V4Ni2P3, (010)-oriented slab, ~10 Å thick ({10-10} of the parent hexagonal lattice), outermost V replaced by W | PBEsol | density of states within about 0.2 eV of the Fermi level 0.742 states/eV per atom
Al4PAs3 [P3m1] | r2SCAN+rVV10 | electron effective mass 0.35 m_e
(10-11)-oriented Ir2Cu3 surface [No. 166], d_slab = 9.2 Å | r2SCAN+SOC | work function 4.9 eV
BaSr3Au8Al4Sn4 [No. 107] | PBEsol | volume 23 Å³/atom
Pt5In [No. 189] | r²SCAN | density of states within about 0.4 eV of the Fermi level 0.964 states/eV per atom
Cr2B [I4/mcm], Cu substituting for Cr, 1 in 16 | PET-OMat-S (machine-learned potential) | substitution energy 1.7 eV
ordered GaP0.8Sb0.2 [No. 82] | HSE12s+SOC | calculated smallest direct gap 2.258 eV
Sc2FeSi2 [No. 12] | r²SCAN | lattice constant a 9.840 Å | lattice constant b 3.972 Å | lattice constant c 9.390 Å